Computed values

r2SCAN gives the (11$\bar{2}$1) face of UTi (P6/mmm, #191) a surface formation energy of 2.13 J/m².